{"compound": "amorphous phase of GeSe", "system": "reaction Ge-Ge + HF → Ge-F + H-Ge of one molecule with one Ge-Ge bond, at one 2.5 Å bond picked for a low product, with the attacked Ge bonded to 3 Se and 1 Ge, and the leaving Ge to 4 Ge at angles of 82°, 107° and 112° to the bond, at the transition state", "method": "r2SCAN+rVV10", "remark": "a learned potential made the glass", "Bader effective charge of the Ge being attacked [e]": 1.10, "AIM charge on the departing germanium atom [e]": -0.10, "net Bader charge on the reacting molecule's F [e]": -0.74, "Bader charge of the transferred hydrogen [e]": 0.48}